Computed values

Sr3O(CO4) in #140 | HSE06 hybrid DFT | computed band gap 6.58 eV